{"compound": "diffusion of the Al self-interstitial along the coincidence interface of RuAl(110) with N-terminated TiN(111)", "system": "13:21 coincidence cell, rotation angle 11.3°, TiN strained by 1.7% and -1.2%", "method": "r²SCAN", "remark": "this method missed its lab check; an idealized interface; the defect's lowest form includes an antisite, and might come apart; a path might leave an antisite behind", "minimum migration barrier over directions, relative to the bulk value [eV]": 1.30, "migration barrier in the easiest direction minus the bulk's, plus the segregation energy [eV]": -1.23}
{"compound": "the reaction Co(CH3N(CH3)CH2CHN(CH3)CH3)Cl* → CoCl* + CH3N(CH3)CH2CHN(CH3)CH3* on Co(0001)", "method": "rev-vdW-DF2", "remark": "this method missed its lab check; an earlier saddle may be higher", "intrinsic activation energy of the surface step, from the adsorbed reactant [eV]": 0.80}
{"compound": "wurtzite GaN", "space_group": "P6_3mc", "system": "Fe–Li complex (Fe_Ga–Li_Ga), charge 0, spin 5/2, about C1 symmetry, nucleus: Li with 4 N at 1.93 to 2.30 Å, part of the defect, 3.17 Å from the atom with the most spin", "method": "r2SCAN on HSE06 geometries", "remark": "the ground state is unsure; may be spin-contaminated", "⁷Li isotropic hyperfine coupling constant [MHz]": -0.98, "axial component b of the ⁷Li hyperfine tensor (A∥ = A_iso + 2b) [MHz]": -0.63, "spin density integrated over the atom's Voronoi cell [electrons]": 0.018}
{"compound": "wurtzite AlN", "space_group": "P63mc", "system": "B on Al's site next to C on N's site, charge +2, spin 1/2, about Cs symmetry, nucleus: B with 2 N at 1.50 to 1.51 Å and 1 C at 1.54 Å, part of the defect, 1.54 Å from the atom with the most spin", "method": "HSE", "remark": "in a test radical the isotropic part was over 25% off the all-electron value", "isotropic hyperfine parameter a for ¹¹B [MHz]": -22.5, "axial part b of the boron-11 hyperfine tensor (where A∥ = a + 2b) [MHz]": 1.90}
{"compound": "an extra O atom in amorphous Ni55W45", "system": "in one cell, at the most stable site, with nearby atoms W 2.06, W 2.19, W 2.21, W 2.23, W 2.46 Å away, without zero-point energy", "method": "r²SCAN", "remark": "not checked against measurements; the glass itself settled at a site, which makes this unsure; a cell of the glass isn't fully settled; a most stable site has a host atom moved to another place, and a lower one may have been missed; a learned potential made the glass", "solution energy E_s per dissolved atom at the energetically preferred site, from O2 gas (spin S = 1) [eV]": -2.63}
{"compound": "interstitial O atom in the vicinity of the a-Hf0.5Zr0.5O2/a-SiO2 interface", "system": "depth 1.2 Å in amorphous Hf0.5Zr0.5O2 measured from interface 1, 3 Zr bonds in the +1 charge state, 3 Zr bonds in the -2 charge state, E_F at VBM(a-Hf0.5Zr0.5O2), chemical potential from isolated O2", "method": "HISS", "remark": "one site in one model; includes a wider rearrangement of the stack; the defect moves or rebonds away from this site; not checked against measurements", "E_f (q = -1) [eV]": 3.64, "E_f (q = -2) [eV]": 5.35}
{"compound": "LaCl3(10-10)", "system": "reaction La* + 3 Cl* + 2 NMe3(g) → La vacancy + LaCl3(NMe3)2(g) at a top La atom (originally bonded to 8 Cl), 1.96 nm² surface cell", "method": "rev-vdW-DF2//r2SCAN+rVV10", "remark": "not checked against measurements", "ΔE_rxn per atom removed (overall reaction) [eV]": 1.99}
{"compound": "rutile stannic oxide", "space_group": "P42/mnm, No. 136", "system": "Re dopant on a Sn site, net spin 1 μB at charge +2 and 2 μB at charge +1", "method": "DD-r2SCAN", "remark": "such values missed their lab check", "E_em^vert (e⁻ capture, initial q = +2) [eV]": 0.99, "vertical optical ionization energy, electron to the conduction band, initial charge state +1 [eV]": 2.79, "vertical transition energy for radiative hole capture, initial charge state +1 [eV]": 1.20, "vertical absorption energy for exciting a valence band electron to the defect at charge +2 [eV]": 3.00}
{"compound": "reaction HCOOH* → HCO* + OH* on Ru(0001) precovered with 3.1 Me-amd per nm²", "system": "1.59 nm² cell, Me-amd: N,N'-dimethylacetamidinate", "method": "harmonic transition-state theory on optB88-vdW//rev-vdW-DF2", "remark": "the same calculation in rev-vdW-DF2 missed its lab check on clean surfaces' barriers", "log10 of the rate constant of the forward reaction in s⁻¹ at 200 °C": 6.0, "log10 of the rate constant of the forward reaction in s⁻¹ at 300 °C": 6.9, "log10 of the rate constant of the forward reaction in s⁻¹ at 400 °C": 7.6}
{"compound": "aqueous conversion of [Ce(C4H5NO4)(H2O)6]⁺ (tricapped trigonal prismatic, doublet, ligand bound by 1 amine N and 2 carboxyl O) to [Ce(C4H6NO4)(OH)(H2O)5]⁺ (capped octahedral, doublet, ligand bound by 1 carboxyl O, protonated at amine N)", "system": "balanced by liquid water; ligand, in any protonation state: iminodiacetate", "method": "r2SCAN-D4/SMD//B3LYP-D4 with no outer waters", "remark": "not checked against measurements; a structure keeps a stray imaginary mode; Ce's f orbital was held fixed, which can move it by several kJ/mol", "ΔG°(25 °C) [kJ/mol]": 27.8}
{"compound": "surface step NH2* + O* → NH* + OH* on the Sc/Si-terminated (010) surface of ScSi, indexed with axes c < a < b", "method": "r2SCAN+rVV10//rev-vdW-DF2", "remark": "the same calculation in rev-vdW-DF2 missed its lab check", "E_act vs. separately adsorbed reactants [eV]": 1.21}
{"compound": "α-Al2O3", "system": "Mg–N complex (Mg_Al–N_O), charge +1, spin 1/2, about C1 symmetry, nucleus: Al with 5 O at 1.85 to 1.97 Å and 1 N at 1.93 Å, 1.93 Å from the atom with the most spin", "method": "HSE", "remark": "the isotropic part lacks core polarization", "²⁷Al isotropic hyperfine coupling constant [MHz]": -23.3, "²⁷Al anisotropic hyperfine constant b (A∥ = a + 2b) [MHz]": 0.99}
{"compound": "Si(001)–HfO2 interface", "system": "O atom (bonded to 3 Hf at 2.00 to 2.12 Å; 2.6 Å from the defect's centre; 3.8 Å into the amorphous HfO2 from the interface) at an O vacancy (charge 0; 3.2 Å into the amorphous HfO2 from the interface) in a stack", "method": "HSE", "remark": "one small model of the interface", "q_IAO(O) in the ground state [e]": -0.71}
{"compound": "Tl-doped 4H-SiC (P6₃mc, 1.56% of C sites substituted, 7.6×10²⁰ cm⁻³)", "system": "periodically repeated neutral dopants, h site coordinated by 4 Si, r2SCAN lattice constants of the pristine host, site symmetry 3m, no SOC", "method": "r²SCAN", "remark": "not checked against measurements; another form is close in energy, and other methods may prefer it", "calculated doping-induced band gap change between the host-like band edges [eV]": 0.130}
{"compound": "WC", "space_group": "P-6m2", "system": "B migration by the interstitial mechanism, on the way B takes a site of C and pushes that atom out, in the slowest direction, along [001]", "method": "r2SCAN+rVV10 + harmonic transition-state theory on rescaled r2SCAN geometries and vibrations", "remark": "not checked against measurements; a lower path may have been missed", "log₁₀ D (D in m²/s) at 100 °C": -80.1, "log₁₀ D (D in m²/s) at 400 °C": -47.0, "log₁₀ D (D in m²/s) at 800 °C": -31.6, "activation energy for diffusion from the Arrhenius slope at 400 °C [eV]": 5.50, "log₁₀ of the diffusivity prefactor in m²/s at 400 °C": -5.8}
{"compound": "TiC", "space_group": "Fm-3m", "system": "I trapped at a vacancy of Ti, I next to 6 C, including the vacancy's formation, I taken from I2 gas, removed Ti referred to the pure element", "method": "r2SCAN+rVV10 on rescaled r2SCAN geometries", "remark": "not checked against measurements", "heat of solution without zero-point correction [eV]": 10.08, "ΔE_sol (with r2SCAN ZPE correction) [eV]": 10.10}